crystal, space group, case, theory, remark, result
VF₃(H₂O)₃⁻ (aq), -, "six-coordinate octahedral, total spin 3/2", ωB97M-V/SMD//B3LYP-D4 with no outer waters, -, E_HOMO -6.259 eV; energy of the lowest unoccupied molecular orbital (which may be diffuse) 0.751 eV; continuum solvation energy -404.2 kJ mol⁻¹; dipole moment relative to the centre of mass 11.95 D
hexagonal GaN (P63mc) with Mg substituting for 2.78% of the Ga atoms (1.2×10²¹ cm⁻³), -, "neutral dopants in a periodic supercell, undoped r2SCAN lattice parameters, without SOC", LAK on r2SCAN geometries, not checked against measurements, calculated energy gap of the pure host crystal 2.704 eV
reduced-density amorphous InGaZnO₄ (ρ = 5.24 g cm⁻³), -, "O atom (neighbours Ga at 1.83 Å (which has 3 O), Ga at 1.87 Å (4 O), Zn at 1.94 Å (4 O); 2.93 Å from the defect) at an O vacancy (charge +1; the missing O was bonded to 2 In and 1 Ga; nearest metals Ga at 1.8 Å, In at 2.3 Å, In at 2.4 Å, Ga at 3.2 Å and In at 3.4 Å)", HSE06 on r2SCAN geometries, a learned potential made the glass; this form is never the stable one in HSE06, atomic s spin population ρ_s in the PAW sphere 0.007 electrons; p-projected spin density integrated over the atomic PAW sphere 0.060 electrons
monoclinic HfO₂, "P2₁/c, #14", "gold on the hafnium site, charge -2, spin 1/2, about C1 symmetry, nucleus: O with 3 Hf at 2.13 to 2.18 Å and 1 Au at 2.23 Å, 2.23 Å from the atom with the most spin", hybrid DFT (HSE06), -, isotropic ¹⁷O hyperfine constant A_iso -70.9 MHz; ¹⁷O dipolar hyperfine coupling T (A∥ = a_iso + 2T) -20.6 MHz; electric quadrupole interaction constant eQV_zz/h of O-17 -2.37 MHz; electric field gradient asymmetry parameter 0.40; Voronoi spin population of the atom 0.122 electrons; s contribution to the site's PAW-sphere spin magnetisation 0.009 electrons
reaction Ru(EtCp)(dmpd)* → Ru(cyclo[C(CHCH3)CHCHCHCH])(dmpd)* + H* on Ru(0001) precovered with 5.0 H per nm², -, "1.59 nm² cell, dmpd: 2,4-dimethylpentadienyl", optB88-vdW//rev-vdW-DF2, the same calculation in rev-vdW-DF2 missed its lab check on clean surfaces' barriers; the search may have missed a lower arrangement of the layer, "activation barrier relative to the adsorbed reactant 0.44 eV; ΔE_a,app (covered − clean), with gas-phase reference states 0.05 eV"
surface reaction RuF₂_ads + H_ads → RuF_ads + HF_ads on Ru/Si-terminated CsCl-structure RuSi(110), -, -, r2SCAN+rVV10//rev-vdW-DF2, this method puts whole depositions too far uphill, "reaction energy relative to isolated adsorbed species, without coadsorbate interactions 0.28 eV"
gaseous WF3Cl⁻, -, "doublet, anion of: chlorotrifluorotungsten", ωB97X-D3(BJ), -, maximum F-W-F angle 179 deg
5-atom Bi nucleus on H-terminated Si(111) (1 H per top Si), -, "lowest-energy structure found, unreacted with the surface", DFT-PBEsol, the same calculation in r2SCAN+rVV10 missed its lab check; rests on an intact structure that is metastable against reacting with the surface, energy per atom to break the cluster up completely into isolated adatoms on the surface 2.16 eV; E_detach (one atom to an isolated adatom) 1.63 eV
gas-phase reaction SnCl2(NH3) → SnCl2 + NH3, -, -, PBE0-D3(BJ), -, length of the Sn-N bond to the dissociating ligand before dissociation 2.376 Å; cumulative Wiberg-Mayer bond order of the leaving ligand to the remaining fragment 0.43; relaxed bond stiffness (inverse compliance) of the bond being cleaved 73 N/m; total Bader charge of the departing ligand in the reactant complex 0.12 e; electronic dissociation energy with fragments kept at their geometries in the reactant 104 kJ mol⁻¹
interstitial C at the Σ5 (210)[001] STGB in CaF2-type NiSi₂, -, area per solute atom of 1.30 nm², RPBE, not checked against measurements; the cut leaves faces that lie above the crystal's plain ones, "Rice-Wang embrittlement energy per solute atom, signed negative for embrittlers and positive for cohesion enhancers, solute at its lowest-energy site on either fracture surface 0.20 eV"
W₂C, "P3̄1m, #162", cobalt on the tungsten site, RPBE on r2SCAN geometries, not checked against measurements, heat of solution of cobalt (references: bulk Co and bulk W) 0.67 eV
the gas-phase dissociation Sc(NH2)3⁺ → Sc(NH2)2⁺ + NH2, -, -, ωB97M-V//ωB97X-D3(BJ), not checked against measurements, dissociation energy (T = 0 K) 1.71 eV
OH-terminated 4H-SiC(0001) (one OH per surface Si atom), -, "Zr atom (in C8H26N4Zr; bonded to 4 N, and to 3 O of the surface) of reacted Zr(NMe2)4 (turned into C8H26N4Zr (with H2 from the slab, on O)), areal coverage of 1.02 per square nanometer", r2SCAN on r2SCAN+rVV10 geometries, an idealized termination; other products may be lower, "ground-state Bader charge of Zr 2.51 e; final-state partial charge on Zr from Bader analysis, including the charge of the core hole 2.44 e; adsorbate Bader electron gain in the core-hole state (overstates charge transfer) 0.30"
a-In–Ga–Zn–O with cation ratio In:Ga:Zn = 1:3:2, -, "In atom (neighbours O at 2.04, 2.07, 2.09 and 2.14 Å; nearest metal Zn at 3.29 Å; 2.37 Å from the defect) at an O vacancy (charge +1; the missing O was bonded to 2 In, 1 Ga and 1 Zn; nearest metals In at 2.1 Å, Zn at 2.2 Å, In at 2.4 Å, Ga at 3.0 Å and Zn at 3.1 Å)", LAK on r2SCAN geometries, a learned potential made the glass; this form is never the stable one in HSE06, atomic s spin population ρ_s in the PAW sphere 0.004 electrons; p-projected spin density integrated over the atomic PAW sphere 0.003 electrons; d-orbital spin population in the atom's PAW sphere 0.003 electrons
short-circuited CoSi₂(001)/Hf₀.₅Zr₀.₅O₂(001)/CoSi₂(001) capacitor with a ferroelectric Pca2_1 film and Si-terminated electrodes, -, "16 cation planes thick, ordered alloy, fluorite-type CoSi2 strained to fit the film, abrupt single-domain model, polarization counted from cubic fluorite, at the interface that the polarization points toward", r2SCAN+rVV10, not checked against measurements; the electrode is strained by up to 5.1%, "interplanar distance from the film's interfacial cation layer to the nearest electrode plane 2.31 Å; first-layer buckling of the electrode 0.07 Å; net charge of the nearer electrode half by Bader partitioning, normalised to interface area 1.58 e/nm²; mean QTAIM charge of the outermost O atoms in the film -1.49 e; maximum height of the film's O atoms above its outermost cation plane 0.62 Å"
process SeS(g) + e⁻ → Se(g) + S⁺(g) + 2e⁻, -, -, ωB97M-V//ωB97X-D3(BJ), not checked against measurements, minimum energy thermochemically required for the reaction at 0 K 14.14 eV
gas-phase dissociation SiMe2(CF3)⁺ → SiMe2 + CF3⁺, -, -, ωB97M-V//ωB97X-D3(BJ), not checked against measurements, dissociation energy (T = 0 K) 4.43 eV
first intermediate in the aqueous cleavage of the Si-N bond of Si(OH)3-NH2 (a cluster model of silicon nitride) by water (helped by NH4⁺), -, "3 further explicit waters, etchant at 1 mol/L, associative path; at this point: adduct", B3LYP-D4/C-PCM, -, distance between the central Si and the leaving N 1.925 Å
the gas-phase reaction As(vinyl)3 → AsH(vinyl)2 + C2H2, -, -, transition-state theory on r2SCAN-D4//PBE0-D3(BJ), not checked against measurements, log10 of the high-pressure-limit rate constant in s⁻¹ at 200 °C -23.6; log10 of the high-pressure-limit rate constant in s⁻¹ at 300 °C -17.2; log10 of the high-pressure-limit rate constant in s⁻¹ at 400 °C -12.7
(101) surface of α-cristobalite SiO₂ with a single-silanol density of 4.9 nm⁻², -, "etch step (*O)2SiF2 + CHF3(g) → (*O)SiF3 + *OCHF2 (CHF3 breaking the Si-O back bond; once the site has reacted with 1 HF), 1.63 nm² slab model", RPBE//r2SCAN+rVV10, not checked against measurements, E_ads of the reactant (negative if bound) 0.17 eV; energy change on forming the product from the separated reactants 0.81 eV; E(product) − E(separated reactants) at the best site found 0.53 eV
the gas-phase reaction ZrCl4 + H2O → ZrCl3(OH) + HCl, -, -, CCSD(T)//PBE0-D3(BJ), not checked against measurements; the barrier from the reactants' complex may be much higher, single-step enthalpy of the transition state relative to separated reactants at 298 K 17.4 kJ mol⁻¹
Ga-Zn-O in the amorphous phase (Ga:Zn at. ratio 2:1), -, "Ga atom (neighbours O at 1.81, 1.82 and 1.84 Å; nearest metal Ga at 2.75 Å; 2.63 Å from the defect) at an O vacancy (charge +1; the missing O was bonded to 3 Ga; nearest metals Ga at 1.5 Å, Ga at 2.2 Å, Ga at 2.6 Å, Zn at 3.3 Å and Ga at 3.3 Å)", LAK on r2SCAN geometries, a learned potential made the glass; this form is never the stable one in HSE06, atomic s spin population ρ_s in the PAW sphere 0.044 electrons; p-projected spin density integrated over the atomic PAW sphere 0.081 electrons; d-orbital spin population in the atom's PAW sphere 0.017 electrons
H-terminated Ge(100)-(2×1) (one H per dimer atom), -, "ordered monolayer of the alkyne C6H10 (Ge-H* + R-C≡CH → Ge-CH=CHR*, R = butyl), grafting density 3.13 molecules/nm², 1 per simulation cell", BEEF-vdW on rev-vdW-DF2 geometries, not checked against measurements, "per-molecule reaction energy ΔE_r (from the uncoated surface and gaseous reactant, ΔE_r < 0 favorable) -1.94 eV"
acid dissociation equilibrium [Y(H₂O)₈]³⁺ ⇌ [Y(OH)(H₂O)₇]²⁺ + H⁺ in water, -, -, PBE0-D3(BJ)/SMD//B3LYP-D4 with 12 explicit outer waters, the same calculation in ωB97M-V/SMD missed its lab check; the method's mean absolute error on like measurements is 2.2 log units, pKa (25 °C) 4.6